Calculated properties

| compound | case | theory | remark | ε(-1/-3) − E_VBM, 4H-SiC [eV] | ε(-2/-3) − E_VBM, 4H-SiC [eV] | ε(-3/-4) − E_VBM, 4H-SiC [eV] |
|---|---|---|---|---|---|---|
| C atom in an interstitial position near the boundary between nitrided SiO2 and 4H-SiC polar faces | 0.6 Å into the amorphous SiO2 from interface 2, the C face, (000-1), of 4H-SiC against nitrided SiO2, bonded to 1 C + 3 Si at charge +2, bonded to 1 C + 2 Si at charge -4 | TASK | one site in one model; one charge is only metastable; includes a wider rearrangement of the stack; its rebonding leaves an atom further out short of a bond; the defect moves or rebonds away from this site; not converged with the cell's size; the same calculation in HSE06 missed its lab check | 3.09 | 3.13 | 3.93 |